First-principles data

NbMoMgC (P-3m1, #164) by MS0 → volume 15.1 Å³ per atom